- tetragonal Ca2 Gd1 In9 in I4/mmm, #139: SevenNet-l3i5 (machine-learned potential) (remark: without LO-TO splitting) ω_max(Γ) 136 cm-1
- monoclinic Cu2 Fe1 Ni4 in C2/m, #12: EAM (force field) (remark: without LO-TO splitting) ω_max(Γ) 281 cm-1
- monoclinic Au1 Ru1 Sr2 Zn6 in C2/m, #12: PBEsol (remark: without LO-TO splitting) ω_max(Γ) 316 cm-1
- cubic Ca1 Hf1 O6 Pb2 in F4̄3m, #216: PBEsol (remark: without LO-TO splitting) ω_max(Γ) 823 cm-1